DFT results

H-atom loss on electron ionization of gaseous MnH(CO) (products: Mn(CO)⁺ + H + 2 e⁻) / PBE0-D3(BJ)//ωB97X-D3(BJ) (remark: not checked against measurements) / thermodynamic threshold (T = 0 K) 9.21 eV
gas-phase ion-pair formation e⁻ + SiH2(OMe)2 → SiH(OMe)2⁺ + H⁻ + e⁻ / B2GP-PLYP-D3(BJ)//ωB97X-D3(BJ) (remark: not checked against measurements) / thermodynamic threshold (T = 0 K) 9.69 eV
the gas-phase dissociative ionization e⁻ + SiHCl2I → SiHClI + Cl⁺ + 2 e⁻ / r2SCAN-D4//ωB97X-D3(BJ) (remark: not checked against measurements) / thermodynamic threshold (T = 0 K) 17.50 eV
the gas-phase dissociative electron attachment e⁻ + RuMe4 → RuMe3 + CH3⁻ / r2SCAN-D4//ωB97X-D3(BJ) (remark: not checked against measurements) / thermodynamic threshold (T = 0 K) 2.74 eV
reaction WBr₄(g) + e⁻ → WBr₃⁺(g) + Br⁻(g) + e⁻ / CCSD(T)//ωB97X-D3(BJ) (remark: not checked against measurements; a ground state's spin is unsure) / thermodynamic threshold (T = 0 K) 7.91 eV
reaction Ir(SiH₃)(g) + e⁻ → Ir⁺(g) + SiH₃(g) + 2e⁻ / CCSD(T)//ωB97X-D3(BJ) (remark: not checked against measurements; a ground state's spin is unsure) / thermodynamic threshold (T = 0 K) 11.76 eV
the gas-phase dissociative electron attachment e⁻ + BCl2(NEt2) → BCl(NEt2) + Cl⁻ / r2SCAN-D4//ωB97X-D3(BJ) (remark: not checked against measurements) / thermodynamic threshold (T = 0 K) 1.45 eV
electron-attachment-induced fragmentation of vapor-phase OsS₂ into OsS⁻ and neutral S / B2GP-PLYP-D3(BJ)//ωB97X-D3(BJ) (remark: not checked against measurements) / thermodynamic threshold (T = 0 K) 2.98 eV
gas-phase dissociative ionization e⁻ + InHEt → InH⁺ + C2H5 + 2 e⁻ / r2SCAN-D4//ωB97X-D3(BJ) (remark: not checked against measurements) / thermodynamic threshold (T = 0 K) 8.76 eV
gas-phase dissociative ionization e⁻ + GaMe2(CH2SiMe3) → GaMe(CH2SiMe3) + CH3⁺ + 2 e⁻ / PBE0-D3(BJ)//ωB97X-D3(BJ) (remark: not checked against measurements) / thermodynamic threshold (T = 0 K) 13.13 eV
reaction (CF₃)₂CHOH(g) + e⁻ → (CF₃)₂COH⁺(g) + H⁻(g) + e⁻, parent molecule: hexafluoroisopropanol / ωB97M-V//ωB97X-D3(BJ) (remark: not checked against measurements) / thermodynamic threshold (T = 0 K) 11.96 eV
gas-phase dissociative ionization e⁻ + nPrSH → CH2CH2SH + CH3⁺ + 2 e⁻, parent molecule: 1-propanethiol / PBE0-D3(BJ)//ωB97X-D3(BJ) (remark: not checked against measurements) / thermodynamic threshold (T = 0 K) 13.64 eV